Simulation summary

L12 AgAu₃ (Pm3̄m, no. 221) by r²SCAN => avg. Fermi velocity vF 10.71 10⁵ m/s